When H_i at the NiSi(101)/Si(111) interface (1.95×10¹⁴/cm²) is calculated with r2SCAN meta-GGA (remark: an idealized interface; this method failed its lab check), the segregation energy (from the interior of Si) is -1.69 eV, the segregation energy (from the interior of NiSi) is -1.02 eV, the partition energy (inside NiSi less inside Si) is -0.67 eV and the shift of the electron barrier (doped less clean) is 0.24 eV. We ran r2SCAN meta-GGA on N_C substitutional defect at the Ti₃SiC₂(0001)//4H-SiC(0001) interface (3.05×10¹⁴/cm²) (remark: the reference site may not be converged; an idealized interface; this method failed its lab check on Si and Ge) and found that its segregation energy (from the interior of 4H-SiC) is -2.07 eV, its segregation energy (from the interior of Ti3SiC2) is -0.06 eV and its partition energy (inside Ti3SiC2 less inside 4H-SiC) is -2.01 eV. When Hf_Ni at the NiSi(100)/Si(111) interface (1.3×10¹⁴/cm²) is calculated with r2SCAN meta-GGA (remark: another sort of site lies lower; the contact is strongly strained; an idealized interface; this method failed its lab check), the segregation energy (from the interior of NiSi) is -1.06 eV. We ran r2SCAN meta-GGA on Bi in place of Ge or Si at the interface of Si0.75Ge0.25 on Si(001) (0.84×10¹⁴ per cm²) (remark: the alloy is an ordered stand-in) and found that its segregation energy (from the interior of Si) is -0.04 eV and its segregation energy (from the interior of Si0.75Ge0.25) is 0.01 eV. When C_Si at the C54-TiSi₂(010)/Si(001) interface (1.35×10¹⁴/cm²) is calculated with HSE06 hybrid DFT (remark: another sort of site lies lower; the contact is strongly strained; an idealized interface; the same calculation in r2SCAN failed its lab check), the segregation energy (from the interior of Si) is -1.09 eV, the segregation energy (from the interior of C54-TiSi2) is -3.25 eV and the partition energy (inside C54-TiSi2 less inside Si) is 2.16 eV. When Se substituting for Si at the TiSi(111)/Si(001) interface (1.12×10¹⁴/cm²) is calculated with HSE06 hybrid DFT (remark: an idealized interface; the same calculation in r2SCAN failed its lab check), the segregation energy (from the interior of Si) is -2.60 eV, the segregation energy (from the interior of TiSi) is -1.98 eV, the partition energy (inside TiSi less inside Si) is -0.62 eV and the shift of the electron barrier (doped less clean) is 0.14 eV. We ran HSE06 hybrid DFT on a substitutional Sn impurity (Ge or Si site) at the Ge-on-Si(001) interface (1.69×10¹⁴/cm²) and found that its segregation energy (from the interior of Si) is -0.04 eV, its segregation energy (from the interior of Ge) is 0.00 eV, its partition energy (inside Ge less inside Si) is -0.04 eV and its shift of the band offsets (Ge less Si) is -0.01 eV. When SiO₂/Si(110) graded interface with In substituted for Si (1.59×10¹⁴/cm²) is calculated with r2SCAN meta-GGA (remark: an idealized interface; this method failed its lab check), the segregation energy (from the interior of Si) is -0.38 eV. We ran HSE06 hybrid DFT on O_i at the NiGe(212)/Ge(001) interface (1.55×10¹⁴/cm²) (remark: another sort of site lies lower; the contact is strongly strained; an idealized interface; the same calculation in r2SCAN failed its lab check) and found that its segregation energy (from the interior of Ge) is -0.70 eV, its segregation energy (from the interior of NiGe) is -2.08 eV and its partition energy (inside NiGe less inside Ge) is 1.39 eV. When a substitutional Mg impurity (Ge or Si site) at the Ge-on-Si(111) interface (1.95×10¹⁴/cm²) is calculated with r2SCAN meta-GGA, the segregation energy (from the interior of Si) is -0.96 eV, the segregation energy (from the interior of Ge) is 0.06 eV and the partition energy (inside Ge less inside Si) is -1.03 eV. We ran r2SCAN meta-GGA on phosphorus replacing germanium or silicon at the interface of NiSi₀.₅Ge₀.₅(101̄) on Si₀.₅Ge₀.₅(111) (1.88×10¹⁴/cm²) (remark: an idealized interface; this method failed its lab check) and found that its segregation energy (from the interior of Si0.5Ge0.5) is -1.41 eV, its segregation energy (from the interior of NiSi0.5Ge0.5) is -0.62 eV, its partition energy (inside NiSi0.5Ge0.5 less inside Si0.5Ge0.5) is -0.80 eV and its shift of the electron barrier (doped less clean) is 0.05 eV. We ran HSE06 hybrid DFT on Tl in place of Ge or Si at the interface of Si on Si0.75Ge0.25(001) (1.66×10¹⁴ per cm²) (remark: the alloy is an ordered stand-in) and found that its segregation energy (from the interior of Si0.75Ge0.25) is -0.03 eV, its segregation energy (from the interior of Si) is -0.19 eV and its partition energy (inside Si less inside Si0.75Ge0.25) is 0.16 eV. We ran r2SCAN meta-GGA on the P-on-As substitutional defect at the interface of Al₀.₅Ga₀.₅As on (001)-oriented GaAs (1.56×10¹⁴/cm²) and found that its segregation energy (from the interior of GaAs) is -0.06 eV, its segregation energy (from the interior of Al0.5Ga0.5As) is 0.00 eV, its partition energy (inside Al0.5Ga0.5As less inside GaAs) is -0.06 eV and its shift of the band offsets (Al0.5Ga0.5As less GaAs) is 0.00 eV. When Ge in place of Si at the interface of TiC(111) on 4H-SiC(000-1) (3.05×10¹⁴ per cm²) is calculated with r2SCAN meta-GGA (remark: an idealized interface; this method failed its lab check on Si and Ge), the segregation energy (from the interior of 4H-SiC) is 0.03 eV and the shift of the electron barrier (doped less clean) is -0.02 eV. We ran HSE06 hybrid DFT on B substituting for Si at the PdSi(001)/Si(111) interface (1.3×10¹⁴/cm²) (remark: an idealized interface; the same calculation in r2SCAN failed its lab check) and found that its segregation energy (from the interior of Si) is -0.65 eV, its segregation energy (from the interior of PdSi) is -1.21 eV, its partition energy (inside PdSi less inside Si) is 0.56 eV and its shift of the electron barrier (doped less clean) is 0.33 eV. When As in place of Ge at the interface of Al(001) on Ge(001) (1.55×10¹⁴ per cm²) is calculated with r2SCAN meta-GGA (remark: the reference site may not be converged; an idealized interface; this method failed its lab check), the segregation energy (from the interior of Ge) is -0.86 eV.